Simulation summary

Calculations on a Ti–N defect pair (Ti_Hf–N_i) in m-hafnium oxide (overall spin moment 0 μB when the defect charge is -1, 1 μB when it is -2, metastable arrangement when it is -1) with HSE06 (remark: one charge is never the lowest (negative U)) yield a transition level ε(1-/2-) measured from the VBM of 4.02 eV and a transition level ε(1-/2-) measured down from the CBM of 1.70 eV.
Calculations on a Zn atom (bonded to 4 O; 3.94 Å from the defect) at an O vacancy holding one H (charge -1; as H on metal; the missing O was bonded to 4 Zn; nearest metals Zn at 1.8 Å, Zn at 1.8 Å, Zn at 2.0 Å, Zn at 2.2 Å and Ga at 3.1 Å) in amorphous oxide of Ga and Zn in the atomic ratio 1:2 with r²SCAN (remark: such values missed their lab check; a learned potential made the glass; it may ionize in a larger cell; metals trap two of the electrons, and in HSE06 such forms are almost never as stable as charge +1) yield a zinc-67 quadrupolar coupling C_Q of -18.3 MHz and a quadrupolar asymmetry parameter ηQ of 0.53.
With r²SCAN+rVV10, we obtain for a surface Ga atom (bonded to 3 O, and to N of the adsorbate; 0.1 Å below the adsorbate-free surface's top heavy atom) beside intact adsorbed pyridine on bare β-Ga2O3 (010) surface (adsorbed at a surface density of 0.73 × 10¹⁴ per cm²) (remark: the surface is metastable, as it has a lower form) a distance from Ga to its nearest bonded O neighbour of 1.76 Å, a maximum bond distance r_max(Ga–O) of 1.87 Å and a d(Ga–N_ads) of 2.02 Å.
With HSE06, we obtain for a substitutional Hg impurity (Hg_C) in carbon (space group #227) (charge -1, spin 1/2, about C3v symmetry, nucleus: C with 3 C at 1.48 to 1.51 Å and 1 Hg at 1.92 Å, 3.12 Å from the atom with the most spin, mean of 3 alike) a smallest-magnitude principal component of the carbon-13 HFC tensor of -2.49 MHz, a ¹³C hyperfine principal value A2 (intermediate in magnitude) of -3.29 MHz, a largest-magnitude principal value of the ¹³C hyperfine tensor of 15.2 MHz and a core spin-polarisation contribution to the ¹³C Fermi contact term of -6.74 MHz.
With r²SCAN, we obtain for an H atom (of a hydroxyl; nearest O at 0.970 and 2.17 Å; its O has In at 2.17 Å (which has 5 O), In at 2.28 Å (6 O)) at interstitial H (charge -1; as a hydroxyl; nearest metals In at 2.6 Å, Ga at 2.7 Å, In at 2.8 Å, Ga at 2.8 Å and In at 2.8 Å) in amorphous 2:2:1 indium-gallium-zinc oxide (remark: such values missed their lab check, which had only other elements; a learned potential made the glass; metals trap two of the electrons, and in HSE06 such forms are almost never as stable as charge +1; includes a lasting rearrangement of the glass) a ²H quadrupole coupling C_Q (eQV_zz/h) of 0.285 MHz and a quadrupolar asymmetry parameter ηQ of 0.06.
With r²SCAN with a full core hole, we obtain for an O atom (neighbours In at 2.09 Å (which has 5 O), In at 2.13 Å (6 O), In at 2.22 Å (6 O), In at 2.23 Å (6 O)) in amorphous oxide of In and Zn in the atomic ratio 2:1 (undefected host, quenched structure no. 2, broadening width 1 eV, energies corrected to reproduce the experimental peak in ZnO) (remark: not checked against measurements; a learned potential made the glass) an O K-edge absorption cross section at the 1st of 2 peaks of 1.35 Mb and a σ_peak (O K-edge, 2nd of 2 peaks) of 0.82 Mb.
Calculations on the [1-10] step on the (110) surface of molybdenum disilicide (C11b-type, single-height unreconstructed step, vicinal (3 3 -2) slab, terrace width 11.7 Å, 3rd most stable step-edge termination in PBEsol with chemical potentials at the midpoint of their range, lowest-coordinated atom Mo (CN = 5), Si-deficient by 1 atom per step period relative to stoichiometry, averaged over Mo sites with CN = 8 (cutoff 3.13 Å)) with PBEsol yield a displacement u⊥ from the bulk lattice site (normal to the vicinal plane, positive outwards) of -0.10 Å, a mean bond strain with respect to the bulk crystal of -0.9 % and a mean energy of the filled d states (EF set to zero) of -2.34 eV.
With PBE0-D3(BJ)/SMD//B3LYP-D4, we obtain for F⁻-assisted Si–Ge bond oxidation by H2O2 in water for the SiH3-GeH3 cluster model of SiGe (microsolvated by 3 additional waters, 1 M etchant with its components preassociated, oxidation via a stepwise route) (remark: this method missed its lab check; ωB97M-V's barriers for Ge and SiGe are far above those from measured etch rates) a Gibbs free energy barrier at 25 °C (largest rise from the reactants or any preceding minimum) of 91.0 kJ/mol and a decadic logarithm of the Eyring–Polanyi rate per bond in s⁻¹ at 25 °C with the pre-formed etchant complex at 1 mol dm⁻³ of -3.2.
With HSE06 on r²SCAN geometries, we obtain for an O atom (bonded to 1 In and 2 Ga; 2.91 Å from the defect) at an O vacancy with one H 3.4 Å away (charge +1; as H on metal; the missing O was bonded to 1 In and 3 Ga; the metals nearest to the vacant site are Ga at 1.8 Å, Ga at 2.0 Å, Ga at 2.2 Å, In at 2.7 Å and Ga at 3.3 Å) in amorphous oxide of In and Ga in the atomic ratio 1:2 (remark: such values missed their lab check; a learned potential made the glass) a C_Q(¹⁷O) of 6.52 MHz.
With r²SCAN+rVV10, we obtain for C2H4 on a Si(100)-(2×1) slab whose dimer atoms each carry one F (intact molecule, surface coverage 0.85 nm^-2) (remark: not checked against measurements; at best metastable, as a reacted form is lower in r2SCAN+rVV10) an adsorption energy E_ads (negative = exothermic) of -0.22 eV.
Calculations on a Fe interstitial (Fe_i) in zinc-blende cadmium sulfide (space group #216) with DD-RSH-CAM (remark: a lower state may be missing; less sure for a partly filled d or f shell; a charge may not be stable; this method missed its lab check) yield a transition level ε(3+/2+) measured from the VBM of 0.23 eV and a transition level ε(3+/2+) measured down from the CBM of 2.45 eV.
With HSE06, we obtain for an O vacancy near the interface of amorphous Al2O3 on β-Ga2O3(-201) (6.0 Å into the β-Ga2O3 from interface 1, at a site bonded to 4 Ga) (remark: one site in one model) a total spin magnetization in charge state 0 of 0.00 Bohr magnetons and a shortest Ga-Ga distance across the vacancy in charge state 0 of 2.91 Å.
With r²SCAN-D4/SMD//B3LYP-D4, we obtain for In-N bond breaking by HF2⁻(aq) in InN modeled as an In(OH)F(H2O)-NHIn(OH)2(H2O) cluster (pathway with the entering group first bound to the metal, at 1 M etchant with 3 more explicit waters) (remark: this method missed its lab check; includes the metal's uptake of water; the metal may hold too few waters; forms with a further bridge, which can be much lower, were left out) a Gibbs free energy of association of the separated reactants into the reactant complex at 25 °C of -66.9 kJ/mol and a G(TS1) − G(separated reactants) for In-F formation and In-O cleavage at 25 °C of -42.3 kJ/mol.
Calculations on a Si atom occupying an Y lattice site (Si_Y) in bixbyite yttrium oxide (charge +2, C1 but nearly C2 symmetry, local vibrational mode: the 3rd highest of 4) with r²SCAN (remark: its lab check passed, but had no case like this) yield an ω_harm of 766 cm-1, a harmonic vibrational frequency with silicon-30 substituted for the defect's silicon-28 atom of 756 cm-1 and a harmonic wavenumber after ¹⁶O → ¹⁸O isotopic substitution of one oxygen atom 1.69 Å from the defect's silicon of 749 cm-1.
With r²SCAN on HSE06 geometries, we obtain for N on O's site next to Nb on Zr's site in monoclinic ZrO2 (space group P21/c) (charge +1, spin 1/2, on the O site with 3 Zr at a mean 2.09 Å, about C1 symmetry, nucleus: N with 1 Nb at 2.02 Å and 2 Zr at 2.19 to 2.25 Å, part of the defect and with the most spin) (remark: this charge is never the stable one) an e²Qq/h (¹⁴N) of 5.93 MHz and a site spin magnetisation (Voronoi-cell integration) of 0.817 electrons.
With PBE0-D3(BJ)//ωB97X-D3(BJ), we obtain for the gas-phase reaction Ru(dmpd)2 + SiH(NH2)3 → RuH(dmpd) + Si(NH2)3(CH(C(CH2)(CH3))2) (second reactant: a molecular model of a hydride on nitride; surface modeled: silicon nitride; dmpd: 2,4-dimethylpentadienyl) (remark: not checked against measurements) a molar reaction enthalpy ΔrH at T = 298 K of 237.4 kJ/mol.
Calculations on Ti substituting for Al at the coincidence interface of Al3Sc(111) with N-terminated WC-type TaN(0001) (one solute per 0.87 nm² of interface, lattice-matched at 1:4 surface cells with a 0° twist, mismatch strain of -1.6% and -1.6% taken up by TaN) with r²SCAN (remark: not checked against measurements; an idealized interface, with no sites tried inside the TaN; a lower, rearranged form isn't counted; may not be fully relaxed; the conductor would break within itself first; the fracture surfaces are metastable) yield a substitutional-solute segregation energy to the Al3Sc fracture surface from bulk Al3Sc (negative for favorable segregation) of 0.02 eV.
With ωB97M-V/SMD//B3LYP-D4, we obtain for water attack on cluster-modeled ZnTe (Zn(OH)(H2O)2-TeH) with Zn-Te bond rupture in aqueous solution (hydrolysis pathway, in pure water, 3 extra water molecules treated explicitly) (remark: this method missed its lab check; includes the metal's uptake of water; the metal may hold too few waters) an electronic energy ΔE of the prereaction complex referenced to the free reactants of -71.1 kJ/mol and an electronic energy change from the isolated reactants to the product complex of -22.8 kJ/mol.
With r²SCAN, we obtain for an O atom (neighbours Ga at 1.86 Å (which has 4 O), Ga at 1.98 Å (5 O), Zn at 2.01 Å (4 O), Zn at 2.18 Å (5 O); 3.94 Å from the defect) at interstitial H (charge -1; as H on metal; nearest metals Zn at 1.6 Å, Zn at 1.7 Å, Ga at 3.2 Å, Ga at 3.2 Å and Ga at 3.5 Å) in amorphous oxide of Ga and Zn in the atomic ratio 1:1 (remark: such values missed their lab check; a learned potential made the glass; usually not the lowest form at this charge; includes a lasting rearrangement of the glass; the sign means little, as η is near 1) a C_Q(¹⁷O) of 3.06 MHz and a quadrupolar asymmetry parameter ηQ of 0.89.
Calculations on a Mn atom occupying a Ga lattice site (Mn_Ga) in gallium phosphide (charge 0, spin 2, about C3v symmetry, nucleus: P with 4 Ga at 2.35 to 2.36 Å, 5.95 Å from the atom with the most spin, mean of 6 alike) with r²SCAN on HSE06 geometries yield a site spin magnetisation (Voronoi-cell integration) of 0.006 electrons.
Calculations on CH3(ads) → CH2(ads) + H(ads) on NbSi2(10-12) (Si termination, Si precoverage 11.7 nm⁻²) (surface cell area 1.53 nm²) with optB88-vdW//rev-vdW-DF2 (remark: the same calculation in rev-vdW-DF2 missed its lab check on clean surfaces' barriers; the layer has a lower arrangement that the search missed) yield an activation barrier relative to the adsorbed reactant of 1.76 eV, a reverse activation energy relative to the separately adsorbed products of 1.81 eV and an ETS(covered) − ETS(clean), both relative to the gas phase of 0.49 eV.
With HSE06 on r²SCAN geometries, we obtain for an O atom (bonded to 2 In and 2 Zn; 3.08 Å from the defect) at interstitial H (charge -1; as a hydroxyl; nearest metals Zn at 2.3 Å, In at 2.6 Å, In at 2.6 Å, Zn at 2.9 Å and In at 3.0 Å) in amorphous 4:1:1 indium-gallium-zinc oxide (remark: such values missed their lab check; a learned potential made the glass; it may ionize in a larger cell; metals trap two of the electrons, and in HSE06 such forms are almost never as stable as charge +1) a C_Q(¹⁷O) of -3.10 MHz.
With HSE06, we obtain for Ga on Si's site next to P on Si's site in alpha-quartz SiO2 (space group P3221) (charge +1, spin 1/2, about C1 symmetry, nucleus: O with 2 Si at 1.60 to 1.64 Å, 2.51 Å from the atom with the most spin) (remark: HSE06, which gave the structure, may spread the hole too far) a principal component of A(¹⁷O) with the smallest absolute value of -0.79 MHz, an intermediate-magnitude principal value of the ¹⁷O hyperfine tensor of -0.99 MHz, an oxygen-17 hyperfine interaction tensor eigenvalue farthest from zero of -44.4 MHz and a core-polarization contribution to the ¹⁷O isotropic hyperfine coupling constant of 11.8 MHz.
Calculations on the Si(SiH3)3-H + HO2⁻ reaction (aqueous Si-H oxidation, cluster model of Si) (4 additional explicit water molecules, 1 M etchant, stepwise oxidation) with ωB97M-V/SMD//B3LYP-D4 (remark: this method missed its lab check; probably too high, as this functional overestimates saddles with a long O-O bond) yield a ΔG‡ of TS2 measured from the separated reactants at 25 °C (H–O formation with Si–H and O–O scission) of 96.7 kJ/mol.
With optB88-vdW//rev-vdW-DF2, we obtain for the splitting of adsorbed Al(N(CH3)2)2Cl into surface-bound Al(N(CH3)2)2 and one chlorine adatom on the aluminum-terminated (100) face of NiAl (remark: this method puts whole depositions too far uphill) a reaction energy for separately adsorbed reactants and products of 0.26 eV.
Calculations on the reaction N2H4* → NH2NH* + H* on Ir(211) precovered with 9.1 NH per nm² (1.09 nm² cell) with rev-vdW-DF2 (remark: the layer rearranges into a higher form than its reference, and a lower one may exist) yield a breaking N-H bond distance at the TS of 1.71 Å, an absolute value of the transition-state imaginary frequency, frozen slab of 626 cm-1, a net charge on the adsorbate at the saddle point (Bader partitioning) of -0.03 e and a zero-point energy contribution to the forward activation barrier of -0.26 eV.
With RPBE, we obtain for Ni/Cu(110) (single adatom, 1.5% biaxial tensile strain) (remark: not checked against measurements; the adatom is metastable, as it's lower once it enters or rearranges the surface) an Ed (hopping, easiest direction) of 0.300 eV, a hopping barrier in the direction with the second-lowest diffusion barrier of 1.392 eV and an exchange diffusion barrier with a surface atom of 0.316 eV.
With HSE06 on r²SCAN+rVV10 geometries, we obtain for planar-constrained hexagonal h-ZnO with 4.17% of the cations replaced by Na and 4.17% by In (zero stress, one Zn44Na2In2O48 special quasirandom structure (SQS)) (remark: not checked against measurements) a VBM relative to wurtzite, aligned at the anions of -0.02 eV and a ΔEc relative to wurtzite (anion-aligned) of 0.06 eV.
Calculations on a Mn atom occupying a Hf lattice site (Mn_Hf) in HZO (space group #7) (polar orthorhombic phase, Hf and Zr in alternate (001) planes, charge +1, spin 2, about C1 symmetry, nucleus: Hf with 7 O at 2.02 to 2.35 Å, 3.32 Å from the atom with the most spin) with HSE06 (remark: a state with opposed spins is lower; the ground state is unsure) yield a site spin magnetisation (Voronoi-cell integration) of 0.002 electrons and a d-orbital spin population in the atom's PAW sphere of 0.002 electrons.
With harmonic transition-state theory on rev-vdW-DF2, we obtain for the reaction Rh(hfac)(CO)2* → Rh(CO)2* + hfac* on Rh(211) precovered with 5.6 CH3 per nm² (1.78 nm² cell, hfac: hexafluoroacetylacetonate) (remark: this method missed its lab check on clean surfaces' barriers; a lower path may have been missed; only an estimate, as no saddle converged; may be too fast, as any rise to the separated fragments isn't counted; DFT didn't follow the whole path) a lg(k_fwd/s⁻¹) at 200 °C of 4.5, a lg(k_fwd/s⁻¹) at 300 °C of 5.7, a lg(k_fwd/s⁻¹) at 400 °C of 6.7 and a log10 of the reactive sticking probability at 300 °C, assuming no blocking by the layer of 0.0.
With RPBE//rev-vdW-DF2, we obtain for the surface reaction SiCl4_ad → SiCl3_ad + Cl_ad on Si-terminated TaSi2(10-12) in the presence of 6.5 coadsorbed Br per nm² (surface cell area 1.53 nm²) (remark: the barrier may be too high, as the path starts above the reactants' lowest state; the layer rearranges into a higher form than its reference, and a lower one may exist; DFT didn't follow the whole path) a transition-state energy relative to the gas-phase reactant of 3.57 eV and an ETS(covered) − ETS(clean), both relative to the gas phase of 2.57 eV.
Calculations on the transition state in the aqueous cleavage of the Mo-N bond of MoO2(OH)-NHMoO2OH (a cluster model of the oxidised surface of a nitride of Mo) by OH⁻ (3 further explicit waters, etchant at 1 mol/L, hydrolysis; at this point: Mo-N breaks) with ωB97M-V/SMD//B3LYP-D4 yield a Mo(central)–N(leaving) Wiberg index of 0.05, an IAO-derived charge of the molybdenum center of 1.88 e and an IAO charge on the leaving N of -0.95 e.